Computed values

Within ωB97M-V without VV10//ωB97X-D3(BJ), gaseous Zr(NMe2) (name: (dimethylamido)zirconium) (remark: a ground state's spin is unsure) is found to have a permanent electric dipole moment of 1.54 D. Within harmonic transition-state theory on r2SCAN+rVV10//rev-vdW-DF2, CH₂NCH₂(ads) → CH₂NCH(ads) + H(ads) on the Cu(111) surface (remark: the same calculation in rev-vdW-DF2 missed its lab check on barriers) is found to have a log10 k_fwd (s⁻¹) at 200 °C of 1.2, a log10 k_fwd (s⁻¹) at 300 °C of 3.4, a log10 k_fwd (s⁻¹) at 400 °C of 4.9 and a 300 °C reverse rate constant per site at unit coverages, log10(k/s⁻¹) of 7.6. An S atom (bonded to 2 H, and to Hf of the surface; donating an H bond to O) of intact adsorbed H2S on hydroxylated monoclinic HfO2(-111), with 2.3 terminal OH and 2.3 bridging OH per nm² (coverage 0.76 per nm²) was studied in r2SCAN+rVV10, where its distance from S to its nearest bonded H neighbour equals 1.35 Å, its longest S-H bond distance equals 1.40 Å, its adsorbate–substrate bond distance d(S–Hf) equals 2.82 Å, its H···O hydrogen-bond length (as donor) equals 1.68 Å and its Δz above the uppermost heavy atom of the adsorbate-free surface equals 0.9 Å. A Zn atom (bonded to 4 O; 3.51 Å from the defect) at interstitial H (charge -1; as H on metal; nearest metals Zn at 1.8 Å, In at 1.9 Å, Zn at 2.5 Å, In at 3.4 Å and Zn at 3.5 Å) in amorphous InGaZnO₄ generated with a cooling rate of 3 K/ps was studied in LAK on r2SCAN geometries (remark: such values missed their lab check; a learned potential made the glass; usually not the lowest form at this charge; includes a lasting rearrangement of the glass), where its ⁶⁷Zn quadrupole coupling C_Q (eQV_zz/h) equals -12.1 MHz. A Zn atom (bonded to 4 O; 2.40 Å from the defect) at interstitial H (charge +1; as a hydroxyl; nearest metals Zn at 2.4 Å, Ga at 2.5 Å, In at 2.6 Å, In at 2.7 Å and In at 2.7 Å) in In-Ga-Zn oxide (amorphous, 2:1:1 metal atomic ratio) was studied in DFT-r2SCAN (remark: not checked against measurements; a learned potential made the glass; without the cell's charged background, about 0.2 eV higher per unit of positive charge; with the core hole its sign may differ), where its Zn 1s XPS binding energy shift (initial-state approximation) referenced to the mean of all Zn sites in the defect-free film equals 0.01 eV and its initial-state contribution to the Zn 1s binding energy shift, referenced to the same atom with no defect present equals -0.09 eV. additional Si adatom on Mo(110) already carrying 16.9 Si atoms/nm² (surface cell area 1.12 nm²) was studied in rev-vdW-DF2 (remark: this method missed its lab check on clean surfaces), where its ΔE_form (ref. SiH₄(g) and H₂(g)) equals 0.11 eV and its ΔE_ads relative to the clean surface (positive = weaker adsorption) equals 1.27 eV. A Ga atom (bonded to 4 O; 3.95 Å from the defect) at interstitial H (charge -1; as a hydroxyl; nearest metals Zn at 2.6 Å, In at 2.6 Å, In at 2.7 Å, Ga at 3.0 Å and Ga at 3.1 Å) in In-Ga-Zn oxide (amorphous, 1:3:2 metal atomic ratio) was studied in HSE06 on r2SCAN geometries (remark: such values missed their lab check; a learned potential made the glass; metals trap two of the electrons, and in HSE06 such forms are almost never as stable as charge +1), where its C_Q(⁷¹Ga) equals -25.0 MHz. the Ni adatom on MnP-structured NiSi(101) with Si termination (surface atoms displaced to the lowest-energy structure found in the as-cut cell) was studied in RPBE (remark: the same calculation in r2SCAN missed its lab check on pure metals' adatoms; may depend on the cell's size; this form of the face wouldn't be stable in equilibrium), where its activation energy for migration along [010] equals 0.61 eV, its E_m along [010] (from the lowest metastable state on the path) equals 0.43 eV and its migration barrier across [010] equals 1.20 eV. Within transition-state theory on HSE06-D3(BJ)//r2SCAN+rVV10, the reaction OH* + AcOH → OAc* + H2O (AcOH = acetic acid) on a-SiO₂ slab with 4.1 surface OH per nm² (1.45 nm² supercell, gas pressure 10 Pa) (remark: r2SCAN+rVV10 missed its lab check on sticking probabilities; one patch of a glass that a learned potential made; the slab has a lower form) is found to have an Arrhenius parameter E_a for the rate constant from the adsorbed state at 250 °C of 1.07 eV, a log10 k_fwd (k_fwd in s⁻¹, adsorbed reactant) at 250 °C of 1.9, a decadic logarithm of the reverse reaction rate constant, k in s⁻¹, at 250 °C of 6.3 and a log10 of the reaction probability at 250 °C of -6.1. The reaction HfCp(NMe2)3 → C11H22HfN3* + H* (by C-H scission; HfCp(NMe2)3 = (cyclopentadienyl)tris(dimethylamido)hafnium) at a full inhibitor layer of benzenethiol (bound by PhSH → C6H5* + S* + ½ H2; 1.9 per nm²), less one molecule per cell, on bare Ru(0001) (1.57 nm² cell, gas at 10 Pa) was studied in transition-state theory on r2SCAN+rVV10 (remark: not checked against measurements; assumes that the H is carried off; with estimated vibrations), where its log10 of the net rate per site in s⁻¹ at 150 °C, ignoring competing reactions equals 4.1, its log10 of the net rate per site in s⁻¹ at 250 °C, ignoring competing reactions equals 4.1 and its log10 of the net rate per site in s⁻¹ at 350 °C, ignoring competing reactions equals 4.0. Within ωB97X-D3(BJ), the product adduct in the gas-phase ligand-exchange reaction of ReCl₅ with AlH₃ to give ReHCl₄ and AlH₂Cl (multiplicity = 3) is found to have a Mayer bond order of the additional Cl–Al bond between the two reactants of 0.80, a Hirshfeld fragment charge (first reactant) of -0.23 e and a net spin population (α − β) on the first reactant moiety of 1.99. MoO2Cl2 adsorbed on a full inhibitor layer of acetic acid (bound by AcOH + NH2* → C2H3O2* + NH3; 4.3 per nm²), less one molecule per cell, on amorphous Si₃N₄ with 4.3 NH₂ and 4.3 NH per 100 Å² of surface (1.16 nm² supercell) was studied in HSE06-D3(BJ)//r2SCAN+rVV10 (remark: not checked against measurements; one patch of a glass that a learned potential made; the slab has a lower form), where its ΔE_ads for the molecularly adsorbed state (negative = stable) equals -1.41 eV. Within HSE06 on r2SCAN+rVV10 geometries, tetragonal (P42/nmc) Hf0.5Zr0.5O2 with Ge on 3.12% of the cation sites (stress-free, one quasi-random Zr16Hf15GeO64 cell) (remark: not checked against measurements) is found to have a theoretical band gap E_g (counting any defect levels) of 5.9 eV. An F atom (bonded to Ir of the surface; one of 2 alike) of reacted XeF2 (split into Xe (on Ir) and 2 × F (on Ir)) on Ir(111) (clean surface) (at a coverage of 0.98/nm²) was studied in r2SCAN ΔSCF on r2SCAN+rVV10 geometries (remark: not checked against measurements; other products may be lower), where its F 1s binding energy shift relative to F bonded to Xe in gas-phase XeF₂ (work function of the adsorbate-free surface added) equals -3.94 eV, its initial-state component of the F 1s binding energy shift with respect to F bound to Xe in gaseous XeF₂, vacuum-referenced by adding the adsorbate-free surface's work function equals -0.79 eV and its F 1s core-level shift minus its initial-state part, both relative to F bonded to Xe in gas-phase XeF₂ and with the adsorbate-free surface work function added equals -3.15 eV. Substitutional Be on the Al site in alpha-Al₂O₃ [R-3c] (net charge +1, near-C3 geometry, strictly C1) was studied in DFT-r2SCAN, where its mean separation of the defect's beryllium atom from 3 neighbouring oxygen atoms equals 1.590 Å and its net spin magnetic moment equals 2 μB. Within harmonic transition-state theory on rev-vdW-DF2, Rh(CH₃NC(CH₃)NCH₂)(CO)₂(a) → Rh(CO)₂(a) + CH₃NC(CH₃)NCH₂(a) on rhodium (111) (remark: this method missed its lab check on barriers) is found to have a 300 °C reverse rate constant per site at unit coverages, log10(k/s⁻¹) of 8.6.